| Crystal | Method | Partial charge on the product's gallium atom (Hirshfeld scheme) [e] | Partial charge on the product's germanium atom (Hirshfeld scheme) [e] |
|---|---|---|---|
| insertion Ga(CH<sub>3</sub>)<sub>3</sub>(g) + GeH<sub>2</sub>(g) → Ga(GeH<sub>2</sub>CH<sub>3</sub>)(CH<sub>3</sub>)<sub>2</sub>(g) | ωB97X-D3(BJ) | 0.43 | 0.13 |